Simulation summary

When Al5As2BiP2 [R3m, rhombohedral] (-1% (0001) biaxial strain) is calculated with PET-OMAD-S (machine-learned potential), the strain energy is 2.029 meV per atom and the direction-averaged in-plane stress σip (positive for tension) is -1.416 GPa.

When Cs2I4Se [I4/mmm, tetragonal] (-1.5% (001) biaxial strain) is calculated with r2SCAN, the strain energy is 0.989 meV per atom and the direction-averaged in-plane stress σip (positive for tension) is -0.211 GPa.

We ran CHGNet 0.3.0 (machine-learned potential) on CoPd3 [P4/mmm, tetragonal] ((001)-plane biaxial strain: +2%, cell clamped out of plane) and found that its strain energy is 10.58 meV per atom and its direction-averaged in-plane stress σip (positive for tension) is 5.602 GPa.

When CGeSi6Sn4 [C2, monoclinic] ((001)-plane biaxial strain: +2.4%, cell clamped out of plane) is calculated with PET-MAD-S 1.6 (machine-learned potential), the strain energy is 13.14 meV per atom and the direction-averaged in-plane stress σip (positive for tension) is 3.678 GPa.

When PdSe2 [P21/c, monoclinic] ((001)-plane biaxial strain: +2%, cell clamped out of plane) is calculated with rVV10, the strain energy is 5.620 meV per atom and the direction-averaged in-plane stress σip (positive for tension) is 1.929 GPa.

When ordered Sc0.5Al0.5N [Pmmn, orthorhombic] (+3% strain along [100], no Poisson relaxation) is calculated with PBEsol, the strain energy is 13.07 meV per atom and the uniaxial tensile stress (negative in compression) is 14.11 GPa.

We ran mBEEF on Be2Br6CsK [Cm, monoclinic] (-0.75% (100) biaxial strain) and found that its strain energy is 0.570 meV per atom and its direction-averaged in-plane stress σip (positive for tension) is -0.284 GPa.

When SeTe2 [R3m, rhombohedral] (+1.2% (0001) biaxial strain) is calculated with PET-OMAD-S+D3(BJ) (machine-learned potential), the strain energy is 0.981 meV per atom and the direction-averaged in-plane stress σip (positive for tension) is 0.474 GPa.

When Ba3Sc2ZrO9 [P-3m1] (+3% biaxial strain in the (11-20) plane) is calculated with MACE-MPA-0 (machine-learned potential), the strain energy is 15.18 meV per atom and the direction-averaged in-plane stress σip (positive for tension) is 5.101 GPa.

When Al2SrTe4 [P4/nbm, tetragonal] (-2% (110) biaxial strain) is calculated with PET-OMAD-S (machine-learned potential), the strain energy is 5.243 meV per atom and the direction-averaged in-plane stress σip (positive for tension) is -1.365 GPa.

We ran PET-OMAD-S (machine-learned potential) on AlBN2 [P-4m2, tetragonal] ((001)-plane biaxial strain: +2%, cell clamped out of plane) and found that its strain energy is 11.82 meV per atom and its direction-averaged in-plane stress σip (positive for tension) is 11.26 GPa.

When Cu3S3TaTe [R3m, rhombohedral] (applied [0001]–[1-100] shear of +3.38%) is calculated with PBEsol, the strain energy is 2.673 meV per atom and the τ_shear is 1.195 GPa.